| crystal | symmetry | case | functional | remark | result |
|---|---|---|---|---|---|
| CH3CH2CH2CH* dissociation to CH3CH2CH2C* + H* at the (100) surface of iridium | - | - | harmonic transition-state theory on rev-vdW-DF2 | this method missed its lab check on barriers | log₁₀ of the forward rate constant kf (s⁻¹) at 200 °C 12.2; log₁₀ of the forward rate constant kf (s⁻¹) at 300 °C 12.3; log₁₀ of the forward rate constant kf (s⁻¹) at 400 °C 12.3; log10 of the reverse rate constant in s⁻¹ at 300 °C, per site at unit coverages 4.0 |
| reaction Ru(C2H5)Cp(CO)2* → Ru(C2H5)(CO)2* + (Cp)* on Ru(0001) precovered with 7.5 NH per nm² | - | 1.59 nm² of surface per periodic cell | harmonic transition-state theory on r²SCAN+rVV10//rev-vdW-DF2 | the same calculation in rev-vdW-DF2 missed its lab check on clean surfaces' barriers; the layer has a lower arrangement that the search missed; may be too fast, as any rise to the separated fragments isn't counted | log₁₀ of the forward rate constant kf (s⁻¹) at 200 °C -6.3; log₁₀ of the forward rate constant kf (s⁻¹) at 300 °C -2.5; log₁₀ of the forward rate constant kf (s⁻¹) at 400 °C 0.2 |
| rhombohedral BaTiO3 | R3m | interstitial Au | r2SCAN meta-GGA | - | r_min(Au–O), charge state q = +3 1.99 Å; r_min(Au–O), charge state q = +1 1.94 Å |
| Ge(111) with every atop Ge site capped by one H atom | - | ordered monolayer of the alkene C20H40 (Ge-H* + R-CH=CH2 → Ge-CH2CH2R*, R = octadecyl), Γ = 4.81 molecules nm⁻², 2/cell | rev-vdW-DF2 | not checked against measurements | per-molecule reaction energy ΔEr (from the uncoated surface and gaseous reactant, ΔEr < 0 favorable) -2.85 eV; energy change per unit area on reaction of the gas with the uncoated surface (negative if energy is released) -13.7 eV/nm² |
| insertion reaction SiH3N(CH3)2 + SiHCl → CH3N(CH3)SiH2SiH2Cl in the gas phase | - | - | transition-state theory with Eckart tunneling on PBE0-D3(BJ)//ωB97X-D3(BJ) | the same calculation in ωB97M-V missed its lab check on rates; overstated, as the saddle lies below the reactants; may be far slower at low pressure | log₁₀[k∞(100 °C)/(cm³ molec⁻¹ s⁻¹)] -9.4; log₁₀[k∞(200 °C)/(cm³ molec⁻¹ s⁻¹)] -9.8; log₁₀[k∞(300 °C)/(cm³ molec⁻¹ s⁻¹)] -10.5; log₁₀[k∞(400 °C)/(cm³ molec⁻¹ s⁻¹)] -11.1 |
| shorted capacitor of polar (Pca21) ZrO2 (001) on Ti-ended TiN(111) and under Mo(110) | - | 8 cation planes thick, rock-salt TiN and bcc Mo strained to fit the film, abrupt single-domain model, polarization counted from cubic fluorite | PBEsol on r²SCAN+rVV10 geometries | not checked against measurements | energy per unit area for upward polarization relative to downward -0.54 J m-2 |
| quartz (silica) | P3_221, no. 154 | magnesium incorporated on the silicon sublattice neighboring zirconium incorporated on the silicon sublattice, charge state -2 | r2SCAN meta-GGA | - | Bader partial charge q on one oxygen atom lying 3.3 Å from the defect center -1.49 e; Bader partial charge q on one silicon atom lying 3.4 Å from the defect center 3.21 e; Bader partial charge q on one silicon atom lying 3.7 Å from the defect center 3.22 e; Bader partial charge q on one silicon atom lying 3.8 Å from the defect center 3.20 e; Bader partial charge q on one silicon atom lying 3.9 Å from the defect center 3.20 e; Bader partial charge q on one silicon atom lying 4.1 Å from the defect center 3.21 e |
| zinc-blende GaAs | F-43m | Rh on Ga's site, in its lowest form at each charge | HSE06 hybrid DFT | - | defect relaxation volume in charge state -1 at EF = E_VBM -0.8 Å^3; relaxation volume in charge state -1 with the Fermi level at the conduction band minimum -19.6 Å^3; biaxial strain coefficient of the formation energy ((001) plane, tensile strain positive) in charge state -1, Fermi energy at the valence-band maximum 4 meV/%; formation energy strain slope, uniaxial tension ∥ [110], q = -1, EF − E_VBM = 0 2 meV/% |
| surface-fluorinated monoclinic HfO2(-111) (F coverage: 18.3 atoms/nm²) | - | ligand transfer F* + CCl4 → Cl* + CFCl3, which hands Cl to a top Hf atom (originally bonded to 5 F and 3 O), simulation cell with a 1.31 nm² cross-section parallel to the surface | HSE06-D3(BJ)//r²SCAN+rVV10 | not checked against measurements; other bonds change too; the product has a lower form; the starting site has a lower form; the surface is metastable, as it has a lower form | ΔE_rxn (separated reactants → separated products) 0.91 eV; E_des of the gaseous product 0.55 eV |
| (0001)-oriented α-Al2O3 with a hydroxylated surface (15.3 bridging OH sites/nm²) | - | band of the bend of OH bonded to three Al (the lower in wavenumber of 2 such; one mode per cell) at the reacting site after the step O-SiMe3* + AlMe3 → O-AlMe2* + SiMe4 (earlier: SiMe3(NMe2) binds at O-H and loses NMe2 as HNMe2), cell covering 1.4 square nanometres | r²SCAN+rVV10 | the product may have lower forms; less sure, as it couples to atoms that were held | relative contribution of the named vibration to the band 77 % |
| amorphous Ga-Zn oxide (Ga:Zn = 1:2) | - | Zn atom (neighbours O at 1.94, 2.03, 2.04 and 2.47 Å; H at 1.60 Å; nearest metal Zn at 2.92 Å; 1.6 Å from the defect) at interstitial H (charge -1; as H on metal; nearest metals Zn at 1.6 Å, Zn at 2.0 Å, Zn at 2.4 Å, Ga at 2.5 Å and Ga at 2.9 Å) | HSE06 on r²SCAN geometries | such values missed their lab check; a learned potential made the glass; usually not the lowest form at this charge; includes a lasting rearrangement of the glass | ⁶⁷Zn NMR quadrupolar coupling parameter C_Q 24.8 MHz; asymmetry ηQ of the quadrupole coupling tensor 0.78 |
| a free-standing (100) film of 8 cation layers cut from anatase (I41/amd) TiO2 | - | 2×1 cell, with 2 × (3 O replaced by 2 N) on each face per 72 Å² cell | r²SCAN+rVV10 | not checked against measurements | (d_1,2 − d_bulk)/d_bulk for cation planes numbered from the surface (mean over both sides of the slab) -0.6 %; (d_2,3 − d_bulk)/d_bulk for cation planes numbered from the surface (mean over both sides of the slab) -4.0 %; (d_3,4 − d_bulk)/d_bulk for cation planes numbered from the surface (mean over both sides of the slab) 4.5 %; (d_4,5 − d_bulk)/d_bulk for cation planes numbered from the surface (mean over both sides of the slab) -2.9 % |
| reaction [Ga(OH)3–NH2]⁻(aq) + H3PO4(aq) (Ga–N cleavage, cluster model of GaN in alkali) | - | 3 extra explicit H2O, [etchant] = 1 M, incoming ligand coordinates to the metal first | ωB97M-V/C-PCM//B3LYP-D4 | this method missed its lab check; the metal has fewer neighbors than in many solids, so may react far more easily than its film; the metal may hold too few waters; ωB97M-V's barriers on metals are below measured ones | Gibbs free energy barrier at 25 °C (largest rise from the reactants or any preceding minimum) 17.6 kJ/mol; lg(k/s⁻¹) per bond from Eyring theory at 25 °C and c(etchant) = 1 mol/L 9.7 |
| clean 2×2-reconstructed AlN(0001) with aluminum adatoms | - | reaction NH2N(CH3)2(g) → NH2* + N(CH3)2* (dissociative adsorption; NH2 goes to the Al rest atom and N(CH3)2 to the Al adatom) at an adatom and the nearest rest atom (bare Al and bare Al), calculated in a cell of 1.00 square nanometers | HSE06-D3(BJ)//r²SCAN+rVV10 | r2SCAN+rVV10 missed its lab check on barriers | Ea (from the adsorbed state) 0.72 eV; transition-state energy relative to the separated reactants -1.15 eV; reverse barrier 3.55 eV |
| m-zirconia | - | selenium incorporated on the oxygen sublattice, charge +1, spin 1/2, on the O site with 3 Zr at a mean 2.09 Å, about C1 symmetry, nucleus: O with 3 Zr at 2.06 to 2.27 Å, 2.42 Å from the atom with the most spin | PBEsol on HSE06 geometries | this charge is never the stable one | ¹⁷O hyperfine coupling (Axx + Ayy + Azz)/3 -32.1 MHz; ¹⁷O anisotropic HFCC A_aniso (A∥ = A_iso + 2A_aniso) -32.8 MHz; ¹⁷O quadrupole coupling constant -2.11 MHz; net spin within the atom's Voronoi cell 0.210 electrons |
| TiO2/SnO2 superlattice (anatase structure, (001) orientation) | - | 2/1 superlattice, fully relaxed, space group I41/amd, ideal anatase axes with a ≤ b, single domain, 0 K, clamped strain | DFT-LDA | the same calculation in r2SCAN+rVV10 missed its lab check | out-of-plane εr between E = ±1 MV/cm 16.0; induced dipole moment per unit volume perpendicular to the layers at 1 MV/cm 1.33 μC cm⁻²; stored energy density at an out-of-plane field of 1 MV/cm 0.66 J/cm³ |